Computed values

[MEAM (force field)] NiFe [#123], under +6.75% shear between [001] and [110]: ΔE vs. the undeformed cell = 14.39 meV atom⁻¹, shear stress τ = 6.061 GPa
[PET-OMat-S (machine-learned potential)] W3MoS7Te, ultrathin sheet, under an in-plane biaxial strain of +1.2%: ΔE vs. the undeformed cell = 3.956 meV atom⁻¹, average in-plane stress σ2D (+ tensile, − compressive) = 1.724 N/m
[r2SCAN meta-GGA] HfZrO4 [#115], +2.4% equibiaxial strain in (001), other strain components zero: ΔE vs. the undeformed cell = 23.11 meV atom⁻¹, avg. in-plane stress (+ = tension) = 13.61 GPa
[DFT (PBEsol)] trigonal Te [#154], -1.6% [11-20] uniaxial strain: ΔE vs. the undeformed cell = 1.101 meV atom⁻¹, applied uniaxial stress (σ > 0 for tension) = -0.578 GPa
[DFT (PBE)] SiO2 [Fd-3m], -2.4% uniaxial strain along [001]: ΔE vs. the undeformed cell = 2.490 meV atom⁻¹, applied uniaxial stress (σ > 0 for tension) = -1.807 GPa
[MACE-MPA-0 (machine-learned potential)] Cr2VAs2I2 [#12], +2.4% [001] uniaxial strain: ΔE vs. the undeformed cell = 1.256 meV atom⁻¹, applied uniaxial stress (σ > 0 for tension) = 0.632 GPa
[MACE-MPA-0 (machine-learned potential)] NiCoPt2 [#65], +2% (010) biaxial strain: ΔE vs. the undeformed cell = 8.267 meV atom⁻¹, avg. in-plane stress (+ = tension) = 4.763 GPa
[DFT (PBEsol)] BaAg2Pb [#166], uniaxially strained by -3% along [0001], zero transverse strain (remark: doubtful): ΔE vs. the undeformed cell = 3.614 meV atom⁻¹
[DFT (PBE)] Si [#217], uniaxially strained by +3.6% along [001], zero transverse strain: ΔE vs. the undeformed cell = 12.82 meV atom⁻¹, applied uniaxial stress (σ > 0 for tension) = 5.081 GPa
[GFN1-xTB (tight binding)] In4GaP2As3 [#160], +1% (11-20) biaxial strain: ΔE vs. the undeformed cell = 1.456 meV atom⁻¹, avg. in-plane stress (+ = tension) = 0.920 GPa
[PET-OMAD-S+D3(BJ) (machine-learned potential)] Sc3InN4 [R-3m], -3% biaxial strain in the (0001) plane, other dimensions held: ΔE vs. the undeformed cell = 34.15 meV atom⁻¹, avg. in-plane stress (+ = tension) = -17.53 GPa
[DFT (PBEsol)] HfZrSnSe6, ultrathin sheet, under an in-plane biaxial strain of +1.5%: ΔE vs. the undeformed cell = 4.225 meV atom⁻¹, average in-plane stress σ2D (+ tensile, − compressive) = 1.101 N/m
[DFT-LDA] 4H-SiC, +1% equibiaxial strain in (0001), other strain components zero: ΔE vs. the undeformed cell = 3.899 meV atom⁻¹, avg. in-plane stress (+ = tension) = 6.043 GPa
[r²SCAN+D3(BJ)] 2H-PbI2 [#164], -0.75% (0001) biaxial strain: ΔE vs. the undeformed cell = 0.432 meV atom⁻¹, avg. in-plane stress (+ = tension) = -0.218 GPa
[GFN1-xTB (tight binding)] Ga3AlAs3Sb [#156], +1.2% (10-10) biaxial strain: ΔE vs. the undeformed cell = 2.283 meV atom⁻¹, avg. in-plane stress (+ = tension) = 1.252 GPa
[PET-OMAD-S+D3(BJ) (machine-learned potential)] Ir2ZnB2 [I4/mmm], -3.6% biaxial strain in the (001) plane, other dimensions held: ΔE vs. the undeformed cell = 53.38 meV atom⁻¹, avg. in-plane stress (+ = tension) = -24.21 GPa
[Stillinger-Weber (force field)] CdHgTe2 [#156], under +1.8% shear between [11-20] and [1-100]: ΔE vs. the undeformed cell = 0.594 meV atom⁻¹, shear stress τ = 0.311 GPa
[PET-MAD-S 1.6 (machine-learned potential)] IrAgCuIn [#47], -0.75% (001) biaxial strain: ΔE vs. the undeformed cell = 1.312 meV atom⁻¹, avg. in-plane stress (+ = tension) = -1.851 GPa
[r2SCAN meta-GGA] YIn2N3 [#15], -4.5% equibiaxial strain in (001), other strain components zero: ΔE vs. the undeformed cell = 82.32 meV atom⁻¹, avg. in-plane stress (+ = tension) = -23.86 GPa
[MACE-MPA-0 (machine-learned potential)] Sr2ZrRuO6 [#87], -4.5% equibiaxial strain in (001), other strain components zero: ΔE vs. the undeformed cell = 61.79 meV atom⁻¹, avg. in-plane stress (+ = tension) = -18.12 GPa
[MACE-MPA-0+D3(BJ) (machine-learned potential)] InGaSeTe [P-3m1], +1% biaxial strain in the (0001) plane: ΔE vs. the undeformed cell = 1.123 meV atom⁻¹, avg. in-plane stress (+ = tension) = 0.602 GPa
[EAM (force field)] L12-ordered Au3Cu, -1% [001] uniaxial strain: ΔE vs. the undeformed cell = 0.299 meV atom⁻¹, applied uniaxial stress (σ > 0 for tension) = -0.599 GPa
[DFT (PBE)] rock-salt CsCl, -1% [111] uniaxial strain: ΔE vs. the undeformed cell = 0.142 meV atom⁻¹, applied uniaxial stress (σ > 0 for tension) = -0.131 GPa
[DFT (PBE)] Co3NiSi8 [#221], -1.5% (110) biaxial strain: ΔE vs. the undeformed cell = 5.955 meV atom⁻¹, avg. in-plane stress (+ = tension) = -4.928 GPa